{"compound": "AsBeNa", "space_group": "P4/nmm, No. 129", "method": "DFT-PBEsol", "longitudinal speed of sound in a polycrystal [km/s]": 5.136, "transverse speed of sound in a polycrystal [km/s]": 3.058, "elastic Debye temperature [K]": 391.4}
{"compound": "ordered ZrVSn0.75Ge0.25", "space_group": "I4mm, No. 107", "method": "DFT (r2SCAN)", "longitudinal speed of sound in a polycrystal [km/s]": 5.006, "transverse speed of sound in a polycrystal [km/s]": 2.261, "elastic Debye temperature [K]": 284.9}
{"compound": "Zr2AgAl", "space_group": "Pmmm", "method": "DFT-PBEsol", "longitudinal speed of sound in a polycrystal [km/s]": 4.971, "transverse speed of sound in a polycrystal [km/s]": 2.511, "elastic Debye temperature [K]": 314.6}
{"compound": "Hf2MoN2V", "space_group": "Pm, No. 6", "method": "DFT-PBEsol", "longitudinal speed of sound in a polycrystal [km/s]": 5.938, "transverse speed of sound in a polycrystal [km/s]": 3.274, "elastic Debye temperature [K]": 463.7}
{"compound": "AgCu3Mg4Sb4", "space_group": "P-43m, No. 215", "method": "DFT-PBEsol", "longitudinal speed of sound in a polycrystal [km/s]": 4.429, "transverse speed of sound in a polycrystal [km/s]": 2.377, "elastic Debye temperature [K]": 289.7}
{"compound": "BaSrCuAg", "space_group": "F-43m", "method": "PET-OMat-S (machine-learned potential)", "longitudinal speed of sound in a polycrystal [km/s]": 2.765, "transverse speed of sound in a polycrystal [km/s]": 1.416, "elastic Debye temperature [K]": 150.0}
{"compound": "AuFe4Ti", "space_group": "F-43m, No. 216", "method": "EAM (force field)", "longitudinal speed of sound in a polycrystal [km/s]": 5.495, "transverse speed of sound in a polycrystal [km/s]": 2.832, "elastic Debye temperature [K]": 398.9}
{"compound": "AlGaPoS4", "space_group": "I-4, No. 82", "method": "optB88-vdW", "longitudinal speed of sound in a polycrystal [km/s]": 3.682, "transverse speed of sound in a polycrystal [km/s]": 2.280, "elastic Debye temperature [K]": 259.7}
{"compound": "AgMgPdZr", "space_group": "F-43m, No. 216", "method": "PET-OMAD-S (machine-learned potential)", "longitudinal speed of sound in a polycrystal [km/s]": 4.495, "transverse speed of sound in a polycrystal [km/s]": 2.101, "elastic Debye temperature [K]": 270.4}
{"compound": "OTiVZr", "space_group": "Immm, No. 71", "method": "DFT-PBEsol", "longitudinal speed of sound in a polycrystal [km/s]": 6.054, "transverse speed of sound in a polycrystal [km/s]": 2.643, "elastic Debye temperature [K]": 372.0}
{"compound": "Nb10SnPb", "space_group": "C2/m", "method": "DFT-PBEsol", "remark": "doubtful: it relaxed to a cell whose proportions differ from the given one's by over 8%", "longitudinal speed of sound in a polycrystal [km/s]": 5.073, "transverse speed of sound in a polycrystal [km/s]": 2.396, "elastic Debye temperature [K]": 305.2}
{"compound": "BiBr5ClInRb2", "space_group": "P1, No. 1", "method": "DFT-PBEsol", "longitudinal speed of sound in a polycrystal [km/s]": 2.281, "transverse speed of sound in a polycrystal [km/s]": 1.071, "elastic Debye temperature [K]": 106.8}
{"compound": "RuTeZr", "space_group": "F-43m, No. 216", "method": "PET-OMat-S (machine-learned potential)", "longitudinal speed of sound in a polycrystal [km/s]": 4.995, "transverse speed of sound in a polycrystal [km/s]": 2.856, "elastic Debye temperature [K]": 342.3}
{"compound": "AlCoSi", "space_group": "F-43m, No. 216", "method": "MACE-MPA-0 (machine-learned potential)", "longitudinal speed of sound in a polycrystal [km/s]": 6.614, "transverse speed of sound in a polycrystal [km/s]": 3.242, "elastic Debye temperature [K]": 450.9}
{"compound": "KBaSb", "space_group": "F-43m", "method": "PET-OMat-S (machine-learned potential)", "longitudinal speed of sound in a polycrystal [km/s]": 2.997, "transverse speed of sound in a polycrystal [km/s]": 1.462, "elastic Debye temperature [K]": 135.1}
{"compound": "HfSi", "space_group": "Fm-3m", "method": "PET-OMAD-S (machine-learned potential)", "longitudinal speed of sound in a polycrystal [km/s]": 4.477, "transverse speed of sound in a polycrystal [km/s]": 2.284, "elastic Debye temperature [K]": 287.9}
{"compound": "CsRb2As", "space_group": "Fm-3m", "method": "PET-OMat-S (machine-learned potential)", "longitudinal speed of sound in a polycrystal [km/s]": 2.245, "transverse speed of sound in a polycrystal [km/s]": 1.184, "elastic Debye temperature [K]": 113.9}
{"compound": "Cl5CoFSn", "space_group": "P1, No. 1", "method": "DFT (r2SCAN)", "longitudinal speed of sound in a polycrystal [km/s]": 4.163, "transverse speed of sound in a polycrystal [km/s]": 2.430, "elastic Debye temperature [K]": 288.7}
{"compound": "MnNi4Pd", "space_group": "F-43m, No. 216", "method": "MACE-MPA-0 (machine-learned potential)", "longitudinal speed of sound in a polycrystal [km/s]": 5.450, "transverse speed of sound in a polycrystal [km/s]": 2.856, "elastic Debye temperature [K]": 408.9}
{"compound": "AgCoIr", "space_group": "I4mm, No. 107", "method": "DFT-PBEsol", "longitudinal speed of sound in a polycrystal [km/s]": 4.624, "transverse speed of sound in a polycrystal [km/s]": 2.439, "elastic Debye temperature [K]": 338.6}
{"compound": "MoTa3W2", "space_group": "Cmmm, No. 65", "method": "hybrid DFT (HSE06)", "longitudinal speed of sound in a polycrystal [km/s]": 4.606, "transverse speed of sound in a polycrystal [km/s]": 2.100, "elastic Debye temperature [K]": 275.7}
{"compound": "ordered SrLaAgSe2.5S0.5", "space_group": "C2/m, No. 12", "method": "DFT-PBEsol", "longitudinal speed of sound in a polycrystal [km/s]": 3.718, "transverse speed of sound in a polycrystal [km/s]": 2.011, "elastic Debye temperature [K]": 224.3}
{"compound": "Hf4Au4In3Ga", "space_group": "P-43m", "method": "HSE12", "longitudinal speed of sound in a polycrystal [km/s]": 4.189, "transverse speed of sound in a polycrystal [km/s]": 2.303, "elastic Debye temperature [K]": 274.2}
{"compound": "CoPt3Al4", "space_group": "R3", "method": "DFT-PBEsol", "longitudinal speed of sound in a polycrystal [km/s]": 5.056, "transverse speed of sound in a polycrystal [km/s]": 2.505, "elastic Debye temperature [K]": 348.6}